HSE06 on r²SCAN+rVV10 geometries gives a free-standing (010) slab of nonpolar orthorhombic (Pbcn) HfO2 with 6 cation layers (H2O adsorbed on both surfaces at 2 per 25 Å² each, indexed to lattice parameters 4.9, 5.7 and 5.2 Å) (remark: not checked against measurements; it may have no barrier to the lower form; only metastable) a ΔE vs. bulk m-phase (P21/c) and free H2O at 0 K of 56.4 meV per cation.